Calculated properties

Task: estimate the r2SCAN on HSE06 geometries result for C on Si's site next to Sc on Si's site in 4H-SiC in P63mc (4H polytype, charge 0, spin 1/2, on the hexagonal site of Si and the quasi-cubic site of Si, about Cs symmetry, nucleus: C with 1 C at 1.41 Å, 2 Si at 1.91 Å and 1 Sc at 2.23 Å, 3.31 Å from the atom with the most spin) (remark: in a test radical the isotropic part was over 25% off the all-electron value).
Answer: isotropic ¹³C hyperfine coupling a 10.6 MHz and axial ¹³C hyperfine coupling b (A∥ = a + 2b) 6.54 MHz

Task: estimate the PBEsol on HSE06 geometries result for the Ir_C defect in cubic diamond (C) (charge 0, spin 1/2, about C3v symmetry, nucleus: C with 3 C at 1.49 to 1.52 Å and 1 Ir at 1.84 Å, 1.84 Å from the atom with the most spin, mean of 3 alike).
Answer: isotropic ¹³C hyperfine coupling a 0.03 MHz, axial ¹³C hyperfine coupling b (A∥ = a + 2b) 3.30 MHz and net spin on the atom (in its Voronoi cell) 0.037 electrons